Computed values

formula, functional, remark, "200 °C forward rate constant, log10(k/s⁻¹)", "300 °C forward rate constant, log10(k/s⁻¹)", "400 °C forward rate constant, log10(k/s⁻¹)", "log10 kb (s⁻¹ per site, unit coverages) at 300 °C"
the reaction NH2NH* → NH2N* + H* on Ru(0001), harmonic transition-state theory on r2SCAN+rVV10//rev-vdW-DF2, the same calculation in rev-vdW-DF2 missed its lab check on barriers, 1.2, 3.4, 4.9, -0.6